First-principles data

Q: What does HSE06 ΔSCF give for an added N atom (bonded to 1 Ga at 1.87 Å, 2 In at 2.09 to 2.11 Å and 1 Zn at 2.18 Å; 1.3 Å into the amorphous InGaZnO4 from the interface) at an O vacancy with added N (charge -1; 1.3 Å into the amorphous InGaZnO4 from the interface) in a stack of amorphous SiO2/amorphous InGaZnO4 heterostructure (remark: atoms' shifts narrowly missed their lab check; one small model of the interface)?
A: The core-level N 1s binding energy (from the valence band maximum of amorphous InGaZnO4, calibrated to one measured line) is 393.39 eV.

Q: What does HSE06 give for migration of the S interstitial in hexagonal GeO2 (path: the lowest for long-range travel, charge +2) (remark: a rival form or path lies close; not checked against measurements)?
A: The lowest principal value of the saddle's elastic dipole less the ground state's orientation average (positive if it expands the crystal) is -6.6 eV, the middle principal value of the saddle's elastic dipole less the ground state's orientation average (positive if it expands the crystal) is -3.2 eV and the highest principal value of the saddle's elastic dipole less the ground state's orientation average (positive if it expands the crystal) is 2.9 eV.

Task: estimate the HSE06 ΔSCF on r2SCAN geometries result for an O atom (neighbours Zn at 1.90 Å (which has 4 O), Zn at 1.92 Å (4 O), Zn at 2.00 Å (3 O), Zn at 2.00 Å (4 O); 2.61 Å from the defect) at an O vacancy (charge 0; the missing O was bonded to 4 Zn; nearest metals Zn at 1.6 Å, Zn at 1.7 Å, Zn at 1.8 Å, Zn at 2.5 Å and In at 3.0 Å) in amorphous In-Zn-O with In:Zn = 1:5 (remark: not checked against measurements; a learned potential made the glass; it may ionize in a larger cell).
Answer: core-level O 1s binding-energy shift (relative to its element's mean in the defect-free film) 0.13 eV

Q: What does PBEsol on rescaled r2SCAN geometries give for the bound P–vacancy pair, with the vacancy on the N site, in N1 Ta1 (P-6m2, #187) (P with 6 Ta and 8 N neighbors) (remark: not checked against measurements; the small cell strains the interstitial, raising its energy)?
A: The binding energy of interstitial P to the vacancy (positive if they attract, without zero-point energy) is 8.92 eV and the binding energy of interstitial P to the vacancy (positive if they attract, with zero-point energy from r2SCAN) is 8.91 eV.

Q: What does HSE06 on r2SCAN geometries give for an O atom (bonded to 3 Ga; to 2 Ga without the defect; 3.09 Å from the defect) at interstitial H (charge -1; as a hydroxyl; nearest metals Ga at 2.4 Å, Ga at 2.5 Å, Ga at 2.8 Å, Ga at 3.0 Å and Ga at 3.0 Å) in amorphous Ga2O3 (a-Ga2O3) (remark: such values missed their lab check; a learned potential made the glass; metals trap two of the electrons; includes a lasting rearrangement of the glass)?
A: The quadrupole coupling C_Q of ¹⁷O is 6.52 MHz.

Q: What does r2SCAN + Kubo-Greenwood on PBEsol geometries give for randomly placed Os atoms on Al sites in OsAl (Pm-3m) (6.1 per 100 lattice sites, or 12% of the Al sites, begun with parallel moments, atoms at rest, averaged over directions) (remark: spin-orbit coupling, which is left out, would probably raise it; some moments ended antiparallel, which may not be the lowest order; this functional tends to overestimate metals' moments; relaxed without spin)?
A: The residual resistivity of one spin channel alone (spin parallel to the starting moments) is 100 μΩ cm and the residual resistivity of one spin channel alone (spin antiparallel to the starting moments) is 90 μΩ cm.

Q: What does LAK with a full core hole on r2SCAN geometries give for an O atom (neighbours In at 2.09 Å (which has 5 O), In at 2.10 Å (5 O), In at 2.13 Å (5 O), In at 2.26 Å (5 O); 2.72 Å from the defect) at an O vacancy (charge 0; the missing O was bonded to 3 In and 2 Zn; nearest metals In at 1.5 Å, In at 2.3 Å, In at 2.4 Å, Zn at 2.4 Å and Zn at 2.5 Å) in amorphous phase of In-Ga-Zn-O with 4:1:1 cation stoichiometry (1 eV smearing, energy calibration from the experimental ZnO peak position) (remark: such values missed their lab check; a learned potential made the glass)?
A: The onset of the O K-edge absorption (where the cross-section reaches 0.25 Mb) is 531.84 eV, the centroid of the O K-edge absorption (over 528 to 548 eV) is 538.43 eV, the peak energy of the O K-edge absorption (1st of 3 peaks) is 533.2 eV, the peak energy of the O K-edge absorption (2nd of 3 peaks) is 539.4 eV and the peak energy of the O K-edge absorption (3rd of 3 peaks) is 546.5 eV.

Q: What does PBEsol on HSE06 geometries give for Zn at a substitutional site adjacent to Co at an interstitial site in c-Si (charge -1, spin 1, about C3v symmetry, nucleus: Si with 3 Si at 2.34 Å, 1 Zn at 2.43 Å and 1 Co at 2.65 Å, 2.65 Å from the atom with the most spin, mean of 3 alike) (remark: the isotropic part lacks core polarization)?
A: The isotropic ²⁹Si hyperfine coupling a is -34.4 MHz and the axial ²⁹Si hyperfine coupling b (A∥ = a + 2b) is -4.67 MHz.

Task: estimate the RPBE result for a Ge dangling bond (backed by three O) near the interface of GeO2 on Ge(001) (3.7 Å into the amorphous GeO2 from interface 2, total charge 0, reaction: Ge• + HF → Ge-F + H) (remark: one path at one site in one model; not checked against measurements).
Answer: energy of the initial state relative to the neutral dangling bond alone and HF in the gas 0.05 eV, energy of the transition state relative to the neutral dangling bond alone and HF in the gas 1.96 eV, energy of the final state relative to the neutral dangling bond alone and HF in the gas 1.49 eV and reaction energy from separated reactants to separated products 1.30 eV

Q: What does HSE06 give for migration of the He interstitial in rock-salt MgO (path: the lowest for long-range travel, charge 0) (remark: not checked against measurements)?
A: The migration barrier is 0.76 eV, the migration volume (positive if pressure raises the barrier) is 3.3 Å³, the slope of the migration barrier with tensile biaxial strain in the (001) plane (minimum over orientations) is -197 meV/%, the slope of the migration barrier with tensile biaxial strain in the (001) plane (maximum over orientations) is 28 meV/%, the slope of the migration barrier with tensile strain under uniaxial stress along [110] (minimum over orientations) is -134 meV/% and the slope of the migration barrier with tensile strain under uniaxial stress along [110] (maximum over orientations) is 14 meV/%.

Q: What does HSE06 on r2SCAN geometries give for an In atom (neighbours O at 2.09, 2.13, 2.16 and 2.19 Å; H at 1.84 Å; nearest metal In at 3.19 Å; 1.84 Å from the defect) at an O vacancy with one H 2.5 Å away (charge -1; as H on metal; the missing O was bonded to 3 In; the metals nearest to the vacant site are In at 1.7 Å, In at 2.0 Å, In at 2.5 Å, In at 3.3 Å and In at 4.0 Å) in amorphous In2O3 (a-In2O3) (remark: such values missed their lab check, which had only other elements; a learned potential made the glass; it may ionize in a larger cell; metals trap two of the electrons, and in HSE06 such forms are almost never as stable as charge +1)?
A: The quadrupole coupling C_Q of ¹¹⁵In is -147 MHz and the field-gradient asymmetry η is 0.83.

Q: What does transition-state theory on r2SCAN+rVV10 give for the reaction AsH3(g) → AsH2* + H* (dissociative adsorption; AsH2 goes to the Ga atom and H to the P atom) at two bonded surface atoms (bare Ga and bare P) on clean GaAs(110) (1.35 nm² cell) (remark: this method missed its lab check on barriers; the saddle may be that of another motion)?
A: The log10 of the rate of crossing the barrier in s⁻¹ (from the gas at 1 Torr, per free site, 400 °C) is -0.6, the log10 of the rate of crossing the barrier in s⁻¹ (from the gas at 1 Torr, per free site, 550 °C) is -0.1, the log10 of the rate of crossing the barrier in s⁻¹ (from the gas at 1 Torr, per free site, 700 °C) is 0.2, the log10 of the rate constant of crossing the barrier in s⁻¹ (from an intermediate, 400 °C) is 4.4, the log10 of the rate constant of crossing the barrier in s⁻¹ (from an intermediate, 550 °C) is 5.8 and the log10 of the rate constant of crossing the barrier in s⁻¹ (from an intermediate, 700 °C) is 6.8.